Computed values

Task: estimate the DFT-r2SCAN result for amorphous As17Se63S20 (remark: a learned potential made the glass).
Answer: static dielectric constant ε_0 8.27

Q: What does a learned potential give for melt-quenched amorphous Al0.405La0.26Si0.185Ta0.15O1.74?
A: The mass density ρ_m is 4.713 g/cc, the atomic number density ρ_0 is 72.56 atoms/nm³ and the average cation coordination number is 5.269.

Task: estimate the r²SCAN with HSE06's shift result for melt-quenched amorphous S0.5Ge0.36Te0.14 (remark: a learned potential made the glass; this method failed a lab check: Tauc gap, between like materials).
Answer: theoretical Tauc-plot optical bandgap 1.40 eV

Task: estimate the r²SCAN+rVV10 result for melt-quenched amorphous Ti0.5La0.41Hf0.09O1.79 (remark: a learned potential made the glass).
Answer: material density 5.483 g/cc, Young's modulus of elasticity 96.7 GPa, average cation coordination number 6.32, bond length averaged over all bonds 2.223 angstrom and formation energy per atom -3.59 eV atom⁻¹

Task: estimate the r²SCAN+rVV10 result for melt-quenched amorphous Si0.5B0.44P0.06O1.81 (remark: a learned potential made the glass).
Answer: material density 2.084 g/cc, Young's modulus of elasticity 40.7 GPa, average cation coordination number 3.56, bond length averaged over all bonds 1.522 angstrom and formation energy per atom -2.74 eV atom⁻¹

Q: What does r²SCAN with HSE06's shift give for melt-quenched amorphous Se0.46Sb0.4S0.14 (remark: a learned potential made the glass; this method failed a lab check: Tauc gap, between like materials)?
A: The theoretical Tauc-plot optical bandgap is 1.55 eV.

Q: What does DFT-r2SCAN give for melt-quenched amorphous hafnium oxynitride (HfO1.854N0.098) (remark: a learned potential made the glass)?
A: The static dielectric constant ε_0 is 19.3.

Q: What does DFT-r2SCAN give for melt-quenched amorphous S0.77As0.23 (remark: a learned potential made the glass)?
A: The static dielectric constant ε_0 is 6.20.

Q: What does DFT-r2SCAN give for melt-quenched amorphous Se0.49Sb0.33As0.18 (remark: a learned potential made the glass)?
A: The static dielectric constant ε_0 is 26.1.

Q: What does r²SCAN with HSE06's shift give for melt-quenched amorphous Se0.94Si0.06 (remark: a learned potential made the glass)?
A: The index of refraction at 1550 nm is 2.575.

Q: What does r²SCAN+rVV10 give for amorphous Si60B31Zn9 oxide (remark: a learned potential made the glass)?
A: The material density is 2.333 g/cc, the Young's modulus of elasticity is 46.8 GPa, the average cation coordination number is 3.66, the bond length averaged over all bonds is 1.584 angstrom and the formation energy per atom is -2.73 eV atom⁻¹.

Task: estimate the DFT-r2SCAN result for amorphous Sb40Se45Te15 (remark: a learned potential made the glass).
Answer: static dielectric constant ε_0 31.3

Task: estimate the r²SCAN+rVV10 result for melt-quenched amorphous Si0.43La0.24Nb0.19Bi0.14O1.9 (remark: a learned potential made the glass).
Answer: material density 4.804 g/cc, Young's modulus of elasticity 66.4 GPa, average cation coordination number 5.33, bond length averaged over all bonds 2.103 angstrom and formation energy per atom -2.96 eV atom⁻¹

Q: What does DFT-r2SCAN give for melt-quenched amorphous Ta0.86Si0.14O2.43 (remark: a learned potential made the glass)?
A: The static dielectric constant ε_0 is 15.8.

Q: What does r²SCAN with HSE06's shift give for amorphous Sb40S30Se30 (remark: a learned potential made the glass; this method failed a lab check: Tauc gap, between like materials)?
A: The theoretical Tauc-plot optical bandgap is 1.59 eV.

Task: estimate the r²SCAN with HSE06's shift result for melt-quenched amorphous Ge0.35Te0.35As0.15Sn0.15 (remark: a learned potential made the glass).
Answer: index of refraction at 1550 nm 4.850